r2SCAN run on SrZnHgAl2 in Cmcm finished: average distance between Hg and its 5 nearest neighbours = 2.731 Å
r2SCAN run on ordered SrZn0.5Hg1.5Al2 in Amm2 finished: average distance between Hg and its 5 nearest neighbours = 2.755 Å